Calculated properties

Formula & Case & Theory & Remark & Result \\
\hline
Si(110) with adsorbed H covering the rest of the surface & band of the Si-H stretch of SiH bonded to three Si (2 modes per cell) beside the reacting site before the step SiH3CH3(g) → SiH3* + CH3* (at two bonded surface atoms (bare Si and bare Si)), simulation cell of 1.3 nm² & DFT (PBEsol) & - & mean internuclear distance r of the bonds taking part in the stretch 1.508 angstrom \\
a-InGaZnO$_{4}$ terminated by OH at an areal density of 6.9 nm⁻² & band of the Ga-O stretch of OH bonded to Ga and Hf (mixed with the Hf-O stretch of OH bonded to Ga and Hf; one mode per cell) at the reacting site after the step O-HfCl3* + H2O → O-HfCl2(OH)* + HCl (earlier: HfCl4 binds at O-H and loses Cl as HCl), simulation cell of 1.2 nm² & DFT (PBEsol) & one small patch, and a learned potential made the glass; other bonds also changed, which the equation doesn't show; the product may have lower forms & mean internuclear distance r of the bonds taking part in the stretch 1.970 angstrom \\
Ru(0001), with a quarter layer of O in hcp hollows (2×2) & band of the symmetric C-H stretch of CH3 bonded to N (one mode per cell) at the reacting site after the step SiMe3(NMe2) → SiMe3* + NMe2*, 1.0 nm² cell & DFT (PBEsol) & the product may have lower forms & mean internuclear distance r of the bonds taking part in the stretch 1.108 angstrom \\
low-cristobalite SiO$_{2}$(101) (single-silanol coverage: 4.9 nm⁻²) & band of the Si-O stretch of OH bonded to Si (mixed with the bend of OH bonded to Si; motion of the slab's own bonds; one mode per cell) at the reacting site before the step Hf-O-H* + Ti(OMe)4 → Hf-O-Ti(OMe)3* + MeOH (earlier: HfCl4 binds at O-H and loses Cl as HCl, then H2O replaces the grafted group's Cl with OH, releasing HCl (three times)), simulation cell of 1.6 nm² & rev-vdW-DF2 & - & mean internuclear distance r of the bonds taking part in the stretch 1.628 angstrom \\
(0001) surface of β-Si$_{3}$N$_{4}$ bearing 6.0 NH$_{2}$ and 6.0 NH per square nanometer & band of the N-H stretch of hydrogen-bonded NH2 bonded to Si (the lower in wavenumber of 2 such; one mode per cell) at the reacting site before the step N-H* + N-Hf(NH2)3* → (N)2Hf(NH2)2* + NH3 (earlier: HfCl4 binds at N-H and loses Cl as HCl, then NH3 replaces the grafted group's Cl with NH2, releasing HCl (three times)), simulation cell of 1.5 nm² & r²SCAN+rVV10 & - & mean internuclear distance r of the bonds taking part in the stretch 1.026 angstrom; Cartesian IFC between the bonded atoms in the bond direction 35.9 eV/Å²; hydrogen-bonded H···N separation 2.01 angstrom \\
OH-terminated α-Al$_{2}$O$_{3}$(0001) with 15.3 bridging OH nm⁻² & band of the O-H stretch of OH bonded to Hf (3 modes per cell) at the reacting site before the step O-H* + O-Hf(OH)3* → (O)2Hf(OH)2* + H2O (earlier: HfCl4 binds at O-H and loses Cl as HCl, then H2O replaces the grafted group's Cl with OH, releasing HCl (three times)), simulation cell of 1.4 nm² & r²SCAN+rVV10 & - & mean internuclear distance r of the bonds taking part in the stretch 0.959 angstrom; Cartesian IFC between the bonded atoms in the bond direction 51.3 eV/Å² \\
bare Mo(110) & band of the symmetric C-H stretch of CH3 bonded to C (one mode per cell) at the reacting site after the step Pt(MeCp)Me3 → Pt(MeCp)Me2* + Me*, 1.1 nm² cell & r²SCAN+rVV10 & other bonds also changed, which the equation doesn't show; the product may have lower forms & mean internuclear distance r of the bonds taking part in the stretch 1.099 angstrom; Cartesian IFC between the bonded atoms in the bond direction 28.3 eV/Å² \\
hydroxylated monoclinic HfO$_{2}$($\bar{1}$11) with terminal and bridging OH densities of 2.3 and 2.3 nm⁻² respectively & band of the C-C stretch of CH3 bonded to C (2 modes per cell) at the reacting site after the step O-H* + GaEt3 → O-GaEt2* + C2H6, simulation cell of 1.3 nm² & r²SCAN+rVV10 & the product may have lower forms & mean internuclear distance r of the bonds taking part in the stretch 1.530 angstrom; Cartesian IFC between the bonded atoms in the bond direction 17.9 eV/Å²; relative weight of the specified vibration in the band 75 % \\
bare tungsten (110) substrate & band of the C-C stretch of CH bonded to two C and W (mixed with the bend of CH bonded to two C and two W; bend of CH bonded to two C and W; the highest in wavenumber of 3 such; one mode per cell) at the reacting site after the step aniline → NHPh* + H* (aniline dissociates at a bond to H), simulation cell of 1.1 nm² & rev-vdW-DF2 & the product may have lower forms & mean internuclear distance r of the bonds taking part in the stretch 1.441 angstrom \\